DFT results

Compound & Symmetry & System & Theory & Remark & Result \\
\hline
CaMg2N6Na2Si2Sr & C2 & - & MACE-MPA-0+D3(BJ) (machine-learned potential) & without LO-TO splitting & highest phonon wavenumber at q = 0 (without LO–TO splitting) 846 cm-1 \\
Ga2Lu2PdPt3 & P3m1 & - & LDA & - & density of states within about 0.2 eV of the Fermi energy 0.506 states/eV per atom \\
W4Fe5Ge & P4/mmm & - & PBEsol & - & magnetic moment 0.69 μ_B/atom \\
monoclinic benzene (C6H6) & P21/c & - & DD-RSH-CAM & - & calculated electronic band gap 7.23 eV \\
Cl5CuLi4 & R3m & - & MGGAC & - & me* 0.58 m_0 \\
BePb4S3Se2 & I4/mmm & - & HSE06 & - & E_f -0.49 eV atom⁻¹ \\
CoCu3Ni2Pd2 & P4mm & - & PBEsol+SOC & - & density of states within about 0.2 eV of the Fermi energy 0.927 states/eV per atom; maximum local spin moment 1.878 μB; highest atom-resolved orbital moment mL in absolute value 0.114 μB \\
p-chloranil (C6Cl4O2) & - & at 1.5 GPa & LDA & - & calculated Eg (direct) 1.197 eV \\
CCuNO & Cm & - & rVV10 & - & mean atomic volume 13.4 Å3/atom \\
Bi2GaSc & Ama2 & on the lattice of GaAlBi2 & PBEsol & - & calculated electronic band gap 0.40 eV \\
GeO4Ti & I-4 & - & r2SCAN & - & E_f -2.46 eV atom⁻¹ \\
Fe5PdPt4 & Pmmm & at 4 GPa & SevenNet-0 (machine-learned potential) & - & mean atomic volume 13.6 Å3/atom \\